Computed values

Crystal	Functional	Remark	Result
Fm-3m Pt(100) on P21/m HfSe3(001)	r2SCAN+rVV10	this method failed a lab check: work of separation	interface separation energy 1.65 J/m2
I4/mmm In(101) on R-3m Sr3V2O8(0001)	r2SCAN+rVV10	this method failed a lab check: work of separation	interface separation energy 0.49 J/m2
R-3m Ba3V2O8(01-12)/Pnma YScO3(001) interface	r2SCAN+rVV10	-	interface separation energy 1.36 J/m2; shortest nearest-neighbour distance across the interface 2.32 Å; potential step due to the interface dipole -1.31 eV
F-43m TbNiSb(110)/F-43m GaSb(110) interface	r2SCAN+rVV10	-	interface separation energy 1.91 J/m2; shortest nearest-neighbour distance across the interface 2.63 Å; potential step due to the interface dipole -0.48 eV
P6/mmm TaB2(10-11) on P6/mmm TiB2(10-11)	r2SCAN+rVV10	-	interface separation energy 5.54 J/m2; shortest nearest-neighbour distance across the interface 1.76 Å; ΔΦ (TaB2 relative to TiB2) -0.15 eV
Pm-3m YPt3(111) on P63/mmc BN(0001)	r2SCAN+rVV10	this method failed a lab check: work of separation	interface separation energy 0.56 J/m2
Zr(0001)–B-terminated Mo2B(001) interface	r2SCAN+rVV10	this method failed its lab check	work of interfacial separation per unit area 4.65 J/m2; work of adhesion (capped at twice the metal surface energy) 3.90 J/m2; contact angle 0 degrees
P-6m2 InSe(0001)/P-3m1 La2O3(0001) interface	r2SCAN+rVV10	-	interface separation energy 0.41 J/m2; shortest nearest-neighbour distance across the interface 3.41 Å; potential step due to the interface dipole -0.17 eV
R-3m PtCoO2(01-12)/Pca2_1 CoAsS(120) interface	r2SCAN+rVV10	this method failed a lab check: work of separation	interface separation energy 1.29 J/m2
C2/c Y2MoO6(100)/Pmc2_1 AlGaN2(100) [wurtzite (11-20)] interface	r2SCAN+rVV10	-	interface separation energy 2.97 J/m2; shortest nearest-neighbour distance across the interface 1.75 Å; potential step due to the interface dipole -0.58 eV
Fd-3m ZnCr2O4(110) on Pbam Bi2Al4O9(100)	r2SCAN+rVV10	-	interface separation energy 1.06 J/m2; shortest nearest-neighbour distance across the interface 1.87 Å; potential step due to the interface dipole 0.35 eV
Fm-3m Co2FeSi(100)/P6/mmm YSi2(10-10) interface	r2SCAN+rVV10	-	interface separation energy 5.40 J/m2; shortest nearest-neighbour distance across the interface 2.31 Å; ΔΦ (Co2FeSi relative to YSi2) -0.29 eV